Computed values

| formula | space group | system | method | calculated band gap [eV] |
|---|---|---|---|---|
| Br2 Cl1 H1 Rb4 | P2/m, #10 | -3% [001] uniaxial strain, lateral dimensions fixed | DD-r²SCANH | 6.54 |